Calculated properties

- PbGeCTe, two-dimensional crystal, +1% equibiaxial in-plane strain: rSCAN density of states within about 0.2 eV of the Fermi level 0.222 states/eV per atom, energy relative to the unstrained cell 3.369 meV/atom, mean in-plane stress, positive in tension 2.349 N/m
- Sn₄As [I4/mmm]: PBE+rVV10L density of states within about 0.2 eV of the Fermi level 0.561 states/eV per atom
- InFeO₃ [R3c], ferromagnetically ordered: LDA (remark: doubtful) density of states within about 0.2 eV of the Fermi level 0.642 states/eV per atom, spin polarisation near the Fermi level -89.66 %
- indium metal [I4₁/amd]: LDA density of states within about 0.2 eV of the Fermi level 0.541 states/eV per atom, mean Fermi velocity 12.73 10⁵ m/s
- Ba₂Pd₄PAs₃ [P4mm]: PW91 (remark: doubtful) density of states within about 0.2 eV of the Fermi level 0.383 states/eV per atom
- Ce₂Al₂GeSi [Imm2], uniaxial strain ε = +1% along [001]: GGA-PBE (remark: doubtful) density of states within about 0.2 eV of the Fermi level 2.243 states/eV per atom
- Fe₃CoB₄ [Pm], uniaxial strain ε = +1% along [001]: GGA-PBEsol density of states within about 0.2 eV of the Fermi level 0.698 states/eV per atom, spin polarisation near the Fermi level -72.86 %, largest spin moment on one atom 1.223 μB, energy relative to the unstrained cell 0.497 meV/atom, uniaxial stress, positive in tension 2.314 GPa
- Ag2NiSn [Pmmn], at 10 GPa: TPSS density of states within about 0.2 eV of the Fermi level 0.373 states/eV per atom
- PtNiSi2 [Pmn21]: AM05 density of states within about 0.2 eV of the Fermi level 0.251 states/eV per atom
- EuCd₂Sb₂ [P-3m1], 6 GPa: LDA+U (remark: doubtful) density of states within about 0.2 eV of the Fermi level 0.050 states/eV per atom, spin polarisation near the Fermi level 47.92 %
- WMoN₂ [P3m1]: GGA-PBE density of states within about 0.2 eV of the Fermi level 0.644 states/eV per atom
- Co₂InSb [P2₁], uniaxial strain ε = -1.5% along [001]: LDA (remark: doubtful: the average over energy may be far from the value at the Fermi level itself, and can even change the other way) density of states within about 0.2 eV of the Fermi level 0.632 states/eV per atom
- 1T-niobium(IV) selenide, (0001)-plane biaxial strain: -0.5%: r2SCAN+rVV10 density of states within about 0.2 eV of the Fermi level 0.579 states/eV per atom, mean Fermi velocity 4.701 10⁵ m/s, energy relative to the unstrained cell 0.626 meV/atom, mean in-plane stress, positive in tension -0.757 GPa
- Sb [P63/mmc]: GGA-PBEsol density of states within about 0.2 eV of the Fermi level 0.665 states/eV per atom, mean Fermi velocity 11.25 10⁵ m/s, energy relative to the R-3m structure 219.6 meV/atom
- MoSi2-type AlAu2 [I4/mmm]: GGA-PBEsol density of states within about 0.2 eV of the Fermi level 0.233 states/eV per atom, mean Fermi velocity 11.64 10⁵ m/s
- 1T-TiTe2 [P-3m1]: r2SCAN+rVV10 density of states within about 0.2 eV of the Fermi level 0.426 states/eV per atom, mean Fermi velocity 3.950 10⁵ m/s